* Sn(NMe2)4 adsorbed on α-cristobalite SiO2(101) with 4.9 single silanols per nm², coverage 0.61 × 10¹⁴ cm⁻², molecular state: ωB97M-V//r2SCAN+rVV10 (remark: the same calculation in r2SCAN+rVV10 missed its lab check) adsorption energy, negative when adsorption is favourable -1.28 eV
* acetylacetone (enol) adsorbed on amorphous HfO2 with 6.7 F per nm², coverage 0.84 × 10¹⁴ cm⁻², molecular state: RPA@PBEsol//r2SCAN+rVV10 (remark: not checked against measurements; one small patch, and a learned potential made the glass; the surface is metastable, as it has a lower form) adsorption energy, negative when adsorption is favourable -1.50 eV
* MoO2 adsorbed on Mo(110) precovered with 16.9 Si per nm², 1.12 nm² cell: optB88-vdW//rev-vdW-DF2 (remark: the same calculation in rev-vdW-DF2 missed its lab check on clean surfaces) surface binding energy of the adsorbate, Eb (negative if bound) -4.76 eV
* H2 adsorbed on Ru(0001) precovered with 0.6 cymene per nm², 1.59 nm² cell, cymene: p-cymene: RPBE//rev-vdW-DF2 (remark: the same calculation in rev-vdW-DF2 missed its lab check on clean surfaces) surface binding energy of the adsorbate, Eb (negative if bound) -0.24 eV
* MoF6 adsorbed on Si-terminated tetragonal MoSi2(112) precovered with 9.7 F per nm², 1.24 nm² cell: optB88-vdW//rev-vdW-DF2 (remark: the same calculation in rev-vdW-DF2 missed its lab check on clean surfaces; the surface itself rearranges; the layer rearranges into a higher form than its reference, and a lower one may exist; an adsorbed state may be short-lived; may include a further rebuilding of the surface) surface binding energy of the adsorbate, Eb (negative if bound) -1.12 eV
* tricarbonyl(1,3-cyclohexadiene)ruthenium adsorbed on Si(100)-(2×1), with one H on each dimer atom, coverage 0.85 × 10¹⁴ cm⁻², molecular state: HSE06-D3//r2SCAN+rVV10 (remark: not checked against measurements) adsorption energy, negative when adsorption is favourable -0.60 eV
* TiCl4 adsorbed on bare Rh(111), coverage 1.01 per nm², intact: rev-vdW-DF2 (remark: the same calculation in r2SCAN+rVV10 missed its lab check) adsorption energy, negative when adsorption is favourable -2.43 eV
* HfCl₄ adsorbed on hydroxylated α-Al₂O₃(0001), with 5.1 terminal OH and 5.1 bridging OH per nm², coverage 0.73 × 10¹⁴ cm⁻², molecular state: HSE06-D3//r2SCAN+rVV10 (remark: not checked against measurements; a bond of the surface opens) adsorption energy, negative when adsorption is favourable -2.16 eV
* atomic Cl adsorbed on β-Si3N4(0001) with 6.0 Si-H and 6.0 NH per nm², adsorbate density 0.67 nm^-2: r2SCAN+rVV10 (remark: not checked against measurements; the gap nearly closes, so it's sensitive to the cell and method) adsorption energy, negative when adsorption is favourable -1.14 eV, adsorption energy E_ads, with ½ E(Cl₂) as the adsorbate reference 0.17 eV
* GeF₄ on clean Cu(111), coverage 1.14 × 10¹⁴ cm⁻², molecular state: rev-vdW-DF2 (remark: the same calculation in r2SCAN+rVV10 missed its lab check; at best metastable, as a reacted form is lower in r2SCAN+rVV10) adsorption energy, negative when adsorption is favourable -0.88 eV
* Mo(N(CH₃)₂)4/Mo₃Si(110) (Si-terminated): rev-vdW-DF2 (remark: this method missed its lab check; an adsorbed state has a lower form, perhaps behind a barrier) surface binding energy of the adsorbate, Eb (negative if bound) -1.25 eV, reaction energy to form it from solid molybdenum and gaseous CH₄, NH₃ and H₂ 7.95 eV
* CH₂ on clean TiN(100), coverage 0.86 × 10¹⁴ cm⁻², molecular state: r2SCAN+rVV10 (remark: this method missed its lab check) adsorption energy, negative when adsorption is favourable -2.99 eV
* HI on clean Co(0001), coverage 1.19 × 10¹⁴ cm⁻², molecular state: rev-vdW-DF2 (remark: the same calculation in r2SCAN+rVV10 missed its lab check; at best metastable, as a reacted form is lower in r2SCAN+rVV10) adsorption energy, negative when adsorption is favourable -0.59 eV
* Al(CH3CH(CH2)CH3)2(CH3CH(CH3)O) adsorbed on Al-terminated Al3Ti(110): rev-vdW-DF2 (remark: this method missed its lab check; some starts fell apart, so it may be short-lived) surface binding energy of the adsorbate, Eb (negative if bound) -1.99 eV, reaction energy to form it from solid aluminum and gaseous CH₄, H₂O and H₂ 4.47 eV
* iPrOH adsorbed on 4H-SiC(0001), with one H on each top Si atom, coverage 1.02 per nm², intact: r2SCAN+rVV10 (remark: not checked against measurements) adsorption energy, negative when adsorption is favourable -0.25 eV
* O₂/IrAl(110) with mixed Al/Ir termination: optB88-vdW//rev-vdW-DF2 (remark: the same calculation in rev-vdW-DF2 missed its lab check; some starts fell apart, so it may be short-lived) surface binding energy of the adsorbate, Eb (negative if bound) -1.38 eV, ΔEf [H₂O(g)/H₂(g) reference] 3.39 eV
* SiH₂F₂/NiSi(111) with mixed Ni/Si termination: optB88-vdW//rev-vdW-DF2 (remark: the same calculation in rev-vdW-DF2 missed its lab check) surface binding energy of the adsorbate, Eb (negative if bound) -0.32 eV, formation energy relative to HF(g), SiH₄(g) and H₂(g) -2.91 eV
* AlI3 adsorbed on Al-terminated θ-CuAl2(001) precovered with 3.8 (Cp) per nm², 1.83 nm² surface supercell: rev-vdW-DF2 (remark: this method missed its lab check on clean surfaces; the surface itself rearranges; the search may have missed a lower arrangement of the layer) surface binding energy of the adsorbate, Eb (negative if bound) -1.40 eV
* 1,3-dimethylimidazol-2-ylidene adsorbed on bare α-MoO3(010), coverage 0.77 × 10¹⁴ cm⁻², molecular state: HSE06-D3//r2SCAN+rVV10 adsorption energy, negative when adsorption is favourable -2.84 eV
* Ir(acac)3 adsorbed on Ir(111) precovered with 3.7 NH per nm², 1.61 nm² cell, acac: acetylacetonate: rev-vdW-DF2 (remark: this method missed its lab check on clean surfaces; the search may have missed a lower arrangement of the layer) surface binding energy of the adsorbate, Eb (negative if bound) -1.18 eV
* SiCl3N(CH3)2 adsorbed on Si/Ti-terminated C54-TiSi2(131) (axes a < b < c): RPBE//rev-vdW-DF2 (remark: the same calculation in rev-vdW-DF2 missed its lab check) surface binding energy of the adsorbate, Eb (negative if bound) 0.19 eV, formation energy relative to CH₄(g), NH₃(g), SiH₄(g), HCl(g) and H₂(g) 0.00 eV
* Ti(C₆H₆)₂ adsorbed at the Al-terminated γ-TiAl(110) surface: r2SCAN+rVV10//rev-vdW-DF2 (remark: the same calculation in rev-vdW-DF2 missed its lab check; the slab's lower magnetic state isn't used) surface binding energy of the adsorbate, Eb (negative if bound) -0.75 eV, formation energy E_f with respect to solid titanium and gaseous CH₄ and H₂ 13.57 eV
* H₂O* on bixbyite In₂O₃(111) fluorinated with 3.4 bridging F per nm², coverage 0.56 × 10¹⁴ cm⁻², molecular state: RPA@PBEsol//r2SCAN+rVV10 (remark: not checked against measurements) adsorption energy, negative when adsorption is favourable -1.03 eV
* SF₆ adsorbed on hydroxylated monoclinic ZrO₂(-111) with 4.5 × 10¹⁴ bridging OH per cm², coverage 0.75 × 10¹⁴ cm⁻², molecular state: RPBE-D3//r2SCAN+rVV10 (remark: not checked against measurements) adsorption energy, negative when adsorption is favourable -0.24 eV